At the r²SCAN+SOC level, Pt8NiW2 (C2/m, no. 12) shows an orbital moment per Ni atom for M ∥ [0.35 0 1] of 0.026 Bohr magnetons and a Ni orbital magnetic moment (spin quantization axis along b) of 0.036 Bohr magnetons. According to r²SCAN with HSE06 band edges, an aluminum atom occupying a zinc lattice site in VZn2N3 (Cmc21, no. 36) (assuming phase equilibrium with the bulk decomposition products) (remark: further charges may be stable) has a formation energy (E_F = E_g/2) of -0.25 eV. According to DFT (r2SCAN), the 189Os Mössbauer spectrum of OsGd6O12 (R-3, no. 148) has a quadrupole coupling eQV_zz at the Os site of -11.93 mm/s, an electric field gradient V_zz at Os of -16.8 ×10²¹ V/m² and a quadrupole asymmetry parameter for osmium of 0.90. According to r²SCAN+SOC, hole transport in In6Se7 (P21/m, no. 11) (remark: The undoped crystal's own electrons and holes change the coefficient by 10 μV/K or more up to 10¹⁹ per cm³ at 300 K, up to 10¹⁹ at 600 K and up to 10²⁰ at 900 K, and the second set's often at heavier doping and lower temperature too. Those values, of which some even have their sign reversed, hang on the gap, and on giving electrons and holes the same relaxation time. r2SCAN usually makes a gap too narrow. HSE06 gives these bands a gap of 0.30 eV) has a max. power factor/τ (T = 900 K) of 8.5 ×10¹⁰ W/(m K² s).